With r2SCAN molecular dynamics, we obtain for the recoil ejection of Al from the surface of initially bare Al(110), then modified (added O: 1.1 per nm²) (kick along the outward normal to the Al atom, which has 6 Al-Al and 1 Al-O bonds to the surface and lies 0.43 Å below the highest atom, 0.90 nm² cell at 0 K, one trajectory after a recoil of 5.551 eV) an instantaneous E_k of Al in the surface-normal direction at 8.53 fs of 5.19 eV, an instantaneous E_k of Al in the surface-normal direction at 17.57 fs of 4.71 eV, an instantaneous E_k of Al in the surface-normal direction at 25.48 fs of 4.22 eV, an instantaneous E_k of Al in the surface-normal direction at 35.68 fs of 3.44 eV, an instantaneous E_k of Al in the surface-normal direction at 47.13 fs of 2.54 eV and an instantaneous E_k of Al in the surface-normal direction at 58.12 fs of 1.85 eV.